Task: estimate the DFT-r2SCAN result for an O atom (bonded to 2 In, 1 Ga and 1 Zn; 2.57 Å from the defect) at an O vacancy (charge +2; the missing O was bonded to 2 In and 1 Zn; nearest metals Zn at 2.0 Å, In at 2.0 Å, In at 2.6 Å, Ga at 3.1 Å and Ga at 3.2 Å) in amorphous InGaZnO4 cooled from the melt at 270 K/ps (remark: not checked against measurements; a learned potential made the glass; without the cell's charged background, about 0.2 eV higher per unit of positive charge; with the core hole its sign may differ).
Answer: O 1s binding energy shift without final-state effects, relative to the O average in the defect-free film 0.67 eV and change in the atom's initial-state O 1s binding energy on introducing the defect 0.74 eV